InSiTe$_3$ (space group P$\bar{3}$1m), W replacing Te, 1 in 18
functional: rev-vdW-DF2
remark: doubtful: the moment doesn't fit the electron count, so bands are partly filled on this k-mesh
total spin moment per cell: 0.768 Bohr magnetons
largest atomic spin magnetic moment: 0.486 Bohr magnetons

fergusonite LaNbO4 (space group C2/c), Ru substituting for Nb, 1 in 4
functional: r2SCAN meta-GGA
total spin moment per cell: 1 Bohr magnetons
largest atomic spin magnetic moment: 0.541 Bohr magnetons

Mg$_2$CdZnS$_4$ (space group I$\bar{4}$2m), Bi replacing Cd, 1 in 4
functional: rev-vdW-DF2
remark: doubtful
total spin moment per cell: 0.183 Bohr magnetons
largest atomic spin magnetic moment: 0.055 Bohr magnetons

half-Heusler NbIrGe (space group F$\bar{4}$3m), neutral vacancy on the Nb sublattice, 24-atom cell
functional: mBJ
remark: doubtful
total spin moment per cell: 0.333 Bohr magnetons
largest atomic spin magnetic moment: 0.063 Bohr magnetons

BaLa$_2$S$_4$ (space group I$\bar{4}$2d), K replacing Ba, 1 in 4
functional: r²SCAN+rVV10
remark: doubtful
total spin moment per cell: 0.927 Bohr magnetons

K$_4$PdP$_2$S$_8$ (space group P$\bar{1}$), N replacing S (site 4 of 4), 1 in 16
functional: DFT (PBEsol)
total spin moment per cell: 1 Bohr magnetons
largest atomic spin magnetic moment: 0.371 Bohr magnetons

BaAl2O4 (space group P6322), Fe substituting for Al, 25% Fe
functional: r2SCAN meta-GGA
total spin moment per cell: 5 Bohr magnetons
largest atomic spin magnetic moment: 3.991 Bohr magnetons

FeGa$_3$ (space group P4$_2$/mnm), Pb replacing Ga (2-fold site), 4.17% Pb
functional: DFT (PBEsol)
remark: doubtful: the moment doesn't fit the electron count, so bands are partly filled on this k-mesh
total spin moment per cell: 0.707 Bohr magnetons
largest atomic spin magnetic moment: 0.095 Bohr magnetons

Rb2KCoH6 (space group Fm-3m), neutral H vacancy, 40-atom cell
functional: PBEsol+SOC
total spin moment per cell: 0.998 Bohr magnetons
largest atomic spin magnetic moment: 0.633 Bohr magnetons
maximum absolute local orbital moment: 0.008 Bohr magnetons

ScGeSb$_3$Te$_7$ (space group P3m1), neutral vacancy on the Te sublattice (site 7 of 7), 36-atom cell
functional: TASK
remark: doubtful
total spin moment per cell: 0.234 Bohr magnetons
largest atomic spin magnetic moment: 0.043 Bohr magnetons

Ba4Ta2O9 (space group P63/m), Sr substituting for Ta, 1 in 4
functional: r²SCAN+D3(BJ)
total spin moment per cell: 3 Bohr magnetons
largest atomic spin magnetic moment: 0.948 Bohr magnetons

Li$_2$HgBr$_4$ (space group I$\bar{4}$2m), neutral Hg on the Li site, 35-atom cell
functional: DFT (PBEsol)
remark: doubtful: the moment doesn't fit the electron count, so bands are partly filled on this k-mesh
total spin moment per cell: 0.750 Bohr magnetons
largest atomic spin magnetic moment: 0.228 Bohr magnetons